Simulation summary

Formula; Symmetry; Case; Functional; Remark; Result
Al3 P2 Sb1; P3m1; uniaxially strained by -1.6% along [112̄0]; TPSS; doubtful: the gap is so narrow that the bands may be crossed or inverted; calculated minimum direct band gap 0.841 eV
Hg1 La1 Mg2 P3; P6₃/mmc; uniaxially strained by -1.2% along [112̄0]; hybrid DFT (HSE06); -; "calculated minimum direct band gap 0.577 eV; strain energy Es 1.649 meV atom⁻¹; tension-positive uniaxial stress -1.903 GPa"